First-principles data

We ran AMSET (on r2SCAN's bands) on PbAg3Li3Br8 (No. 166) (wavelength: 266, thickness: 1200, diameter: 40, bias: 3, gap: HSE06, bands: semilocal) and found that its electron mobility (μe) in the PD is 9.0 cm² V⁻¹ s⁻¹ and its hole drift mobility in the photodiode is 1.4 cm² V⁻¹ s⁻¹.

We ran AMSET (on r2SCAN's bands) on CdGaSbS (Pmn21) (wavelength: 530, thickness: 600, diameter: 10, bias: 0.5, gap: HSE06, bands: semilocal, shift: 0.37) (remark: with an input set by hand) and found that its electron mobility (μe) in the PD is 1449.0 cm² V⁻¹ s⁻¹ and its hole drift mobility in the photodiode is 244.4 cm² V⁻¹ s⁻¹.

When SnBi2S4 (No. 166) (wavelength: 940, thickness: 800, diameter: 10, bias: 2.8, gap: HSE06, bands: hse06) is calculated with AMSET (on HSE06's bands), the electron mobility (μe) in the PD is 113.0 cm² V⁻¹ s⁻¹ and the hole drift mobility in the photodiode is 44.8 cm² V⁻¹ s⁻¹.

When Al10MgCa4C10 (No. 164) is calculated with AMSET (on r2SCAN's bands), the electron mobility (μe) in the PD is 209.2 cm² V⁻¹ s⁻¹ and the hole drift mobility in the photodiode is 39.6 cm² V⁻¹ s⁻¹.

We ran AMSET (on r2SCAN's bands) on Hf3O3N2 (No. 63) (wavelength: 248, thickness: 2000, diameter: 50, bias: 3, gap: HSE06, bands: semilocal, shift: 0.26) (remark: with an input set by hand) and found that its electron mobility (μe) in the PD is 40.7 cm² V⁻¹ s⁻¹ and its hole drift mobility in the photodiode is 41.7 cm² V⁻¹ s⁻¹.

We ran AMSET (on r2SCAN's bands) on Ga5CsSb6 (No. 34) (wavelength: 670, thickness: 2000, diameter: 20, bias: 3, gap: HSE06, bands: semilocal) and found that its electron mobility (μe) in the PD is 143.7 cm² V⁻¹ s⁻¹ and its hole drift mobility in the photodiode is 45.2 cm² V⁻¹ s⁻¹.

We ran AMSET (on HSE06's bands) on LaCaAs2 (No. 194) (wavelength: 850, thickness: 1500, diameter: 20, bias: 2, gap: HSE06, bands: hse06) and found that its electron mobility (μe) in the PD is 25.9 cm² V⁻¹ s⁻¹ and its hole drift mobility in the photodiode is 114.1 cm² V⁻¹ s⁻¹.

When Zn4Ge3Se10 (No. 122) is calculated with AMSET (on r2SCAN's bands), the electron mobility (μe) in the PD is 76.6 cm² V⁻¹ s⁻¹ and the hole drift mobility in the photodiode is 22.2 cm² V⁻¹ s⁻¹.